1. amorphous InGaZnO4 of low density (5.53 g/cm³), In atom (neighbours O at 2.08, 2.12, 2.16, 2.17, 2.27 and 2.58 Å; nearest metal Ga at 2.99 Å; 4.58 Å from the defect) at an O vacancy holding one H (charge 0; as H on metal; the missing O was bonded to 1 In, 1 Ga and 1 Zn; nearest metals Zn at 1.8 Å, In at 2.4 Å, Ga at 2.8 Å, In at 3.2 Å and Zn at 3.4 Å): r²SCAN (remark: a learned potential made the glass; it may ionize in a larger cell; this form is never the stable one in HSE06) local s spin magnetization inside the PAW sphere 0.003 electrons, on-site p spin magnetisation within the PAW radius 0.000 electrons, d contribution to the atomic spin moment inside the PAW sphere 0.000 electrons